{"compound": "LiGdTe2", "space_group": "R-3m", "method": "r2SCAN+rVV10", "band center ε_5p − E_VBM of occupied Te states [eV]": -1.92}
{"compound": "Li2CeAs2", "space_group": "P-3m1", "method": "r2SCAN", "band center ε_4p − E_VBM of occupied As states [eV]": -1.24}
{"compound": "I6 K1 Na2 Tl3", "space_group": "C2/m, #12", "method": "r2SCAN+rVV10", "band center ε_5p − E_VBM of occupied I states [eV]": -1.53}
{"compound": "Cs2 Ge3 In6 Te14", "space_group": "P-3m1, #164", "method": "r2SCAN+rVV10", "band center ε_4s − E_VBM of occupied Ge states [eV]": -8.20, "Ge 4p PDOS per atom integrated over occupied states": 2.3, "Te 5s PDOS per atom integrated over occupied states": 1.8, "band center ε_5s − E_VBM of occupied Te states [eV]": -10.61, "Te 5p PDOS per atom integrated over occupied states": 4.4, "band center ε_5p − E_VBM of occupied Te states [eV]": -2.04}
{"compound": "Cl6 Hg1 Pa1 Rb2", "space_group": "R3, #146", "method": "r2SCAN+rVV10", "band center ε_5f − E_VBM of occupied Pa states [eV]": -1.64, "Cl 3p PDOS per atom integrated over occupied states": 5.4, "band center ε_3p − E_VBM of occupied Cl states [eV]": -4.05}
{"compound": "Cl6 K1 Tl1 Zn1", "space_group": "P312, #149", "method": "r2SCAN+rVV10", "band center ε_3d − E_VBM of occupied Zn states [eV]": -4.59, "Cl 3p PDOS per atom integrated over occupied states": 5.5, "band center ε_3p − E_VBM of occupied Cl states [eV]": -1.14}
{"compound": "Cr2 Na2 Se6 U1", "space_group": "C2/m, #12", "method": "r2SCAN", "band center ε_4p − E_VBM of occupied Se states [eV]": -2.84}
{"compound": "BaAg2SiSe2S2", "space_group": "Fmm2", "method": "r2SCAN+rVV10", "band center ε_4p − E_VBM of occupied Se states [eV]": -3.37, "S 3p PDOS per atom integrated over occupied states": 4.9, "band center ε_3p − E_VBM of occupied S states [eV]": -3.71}